Computed values

[DFT (PBEsol)] Ga6NP3As2 (space group Pm, #6), silicon replacing gallium (Si_Ga) (site 5 of 6), 1 in every 12 substituted: substitution energy = 0.37 eV
[r²SCAN+rVV10] ilmenite-type zinc metatitanate (space group R-3, #148), silver replacing titanium (Ag_Ti), 1 in every 8 substituted: substitution energy = 11.57 eV
[DFT (PBEsol)] H2InAsO5 (space group P-1, #2), zinc replacing indium (Zn_In), 1 in every 4 substituted: substitution energy = 2.65 eV
[DFT (r2SCAN)] Sb2Te3 (antimony tritelluride) (space group Fdd2, #43), tin replacing antimony (Sn_Sb), 1 in every 12 substituted (remark: doubtful: the cells may differ in a second way, such as a distortion that only some of them made, so their differences needn't come from the stated change): substitution energy = -0.24 eV
[DFT (PBEsol)] wurtz-stannite CdAg2GeS4, bismuth replacing germanium (Bi_Ge), 1 in every 4 substituted: substitution energy = 1.50 eV
[r²SCAN+rVV10] K2PbSn2Se4 (space group C2/m), Ge substituting for Sn, 1 in 12: substitution energy = 0.38 eV
[PBEsol+D3] AuAgS2 (space group P-1, #2), zinc replacing silver (Zn_Ag), 1 in every 9 substituted (remark: doubtful: it includes the strain energy of another functional's geometry): substitution energy = -1.25 eV
[vdW-DF2] BaYAgS2Se (space group Cmcm), Br substituting for Se, 1 in 6 (remark: doubtful: it includes the strain energy of another functional's geometry): substitution energy = 0.78 eV
[hybrid DFT (HSE06)] Cu3Na2KP2 (space group R-3m, #166), strontium replacing sodium (Sr_Na), 1 in every 8 substituted (remark: doubtful: it includes the strain energy of another functional's geometry): substitution energy = -0.27 eV
[DFT (r2SCAN)] MoTa2Si2C5 (space group P3m1, #156), aluminum replacing silicon (Al_Si) (site 1 of 2), 1 in every 8 substituted: substitution energy = -0.58 eV
[DFT (PBEsol)] CdZnGeO4 (space group Imma), Hg substituting for Zn, 1 in 4: substitution energy = 2.88 eV
[DFT (r2SCAN)] Zn3BeSe4 (space group I-42m, #121), gallium replacing beryllium (Ga_Be), 1 in every 4 substituted: substitution energy = 1.92 eV